Simulation summary

intermetallic Ti2FeAl3 in P63/mmc
functional: r²SCAN
electrons per atom (filled shells, Ti 3d): 2.9
band centre from the Fermi level (filled shells, Ti 3d): -1.31 eV
electrons per atom (filled shells, Fe 3d): 6.8
band centre from the Fermi level (filled shells, Fe 3d): -2.37 eV
electrons per atom (filled shells, Al 3p): 2.5
band centre from the Fermi level (filled shells, Al 3p): -3.44 eV

thulium rhodium germanide TmRhGe in Pnma
functional: r²SCAN
electrons per atom (filled shells, Ge 4p): 2.9
band centre from the Fermi level (filled shells, Ge 4p): -3.29 eV

Ag1 Cr1 F4 O1 in P-1
functional: r²SCAN+U
electrons per atom (filled shells, Ag 4d): 9.4
band centre from the Fermi level (filled shells, Ag 4d): -2.82 eV
electrons per atom (filled shells, Cr 3d): 3.8
band centre from the Fermi level (filled shells, Cr 3d): -3.80 eV
electrons per atom (filled shells, O 2p): 4.6
band centre from the Fermi level (filled shells, O 2p): -3.52 eV

Cu1 Li1 O9 P3 in P-1
functional: r²SCAN+U
electrons per atom (filled shells, Cu 3d): 9.1
band centre from the valence band top (filled shells, Cu 3d): -2.80 eV
electrons per atom (filled shells, P 3p): 1.1
band centre from the valence band top (filled shells, P 3p): -5.94 eV
electrons per atom (filled shells, O 2p): 5.1
band centre from the valence band top (filled shells, O 2p): -3.15 eV